EAM (force field) run on Fe₅Co₄Pt in P4/mmm, No. 123 (remark: doubtful: it relaxed to a cell whose proportions differ from the given one's by over 8%) finished: modulus of rigidity (Hill average) = 73.66 GPa, Young's modulus E in the Hill approximation = 197.2 GPa, C11 = 250.1 GPa, C12 = 188.0 GPa, C13 = 180.9 GPa, C33 = 236.7 GPa
PET-OMat-S+D3(BJ) (machine-learned potential) run on In2GaAlAs4 in P-4m2 finished: modulus of rigidity (Hill average) = 29.79 GPa, Young's modulus E in the Hill approximation = 76.95 GPa, C11 = 109.3 GPa, C12 = 27.28 GPa, C13 = 48.24 GPa, C33 = 87.41 GPa
PET-OMat-S (machine-learned potential) run on CSi₅ in I4̄m2, No. 119 finished: modulus of rigidity (Hill average) = 67.10 GPa, Young's modulus E in the Hill approximation = 166.9 GPa, C11 = 194.8 GPa, C12 = 50.84 GPa, C13 = 75.18 GPa, C33 = 185.9 GPa
SevenNet-l3i5 (machine-learned potential) run on CaCdMo₂O₈ in I4̄, No. 82 finished: modulus of rigidity (Hill average) = 22.59 GPa, Young's modulus E in the Hill approximation = 61.96 GPa, C11 = 125.0 GPa, C12 = 59.16 GPa, C13 = 60.06 GPa, C33 = 113.8 GPa
GFN1-xTB (tight binding) run on ordered InP₀.₄As₀.₆ in R3m, No. 160 finished: modulus of rigidity (Hill average) = 17.70 GPa, Young's modulus E in the Hill approximation = 48.24 GPa
MACE-MPA-0 (machine-learned potential) run on cubic SrSnO₃ finished: modulus of rigidity (Hill average) = 85.53 GPa, Young's modulus E in the Hill approximation = 213.1 GPa, C11 = 273.8 GPa, C12 = 72.72 GPa, C44 = 76.78 GPa, ν_H = 0.246
MACE-MPA-0 (machine-learned potential) run on Nb₃CrN₄ in C2/m, No. 12 (remark: not the ground state) finished: modulus of rigidity (Hill average) = 85.58 GPa, Young's modulus E in the Hill approximation = 231.3 GPa, ν_H = 0.351, v_L (polycrystal) = 6.999 km/s, polycrystalline shear wave velocity = 3.349 km/s, Debye temperature Θ_D from the average sound velocity = 511.7 K
PET-OMat-S (machine-learned potential) run on Zr2HfCN2 in I4/mmm finished: modulus of rigidity (Hill average) = 150.9 GPa, Young's modulus E in the Hill approximation = 373.2 GPa, C11 = 432.4 GPa, C12 = 169.0 GPa, C13 = 111.0 GPa, C33 = 480.8 GPa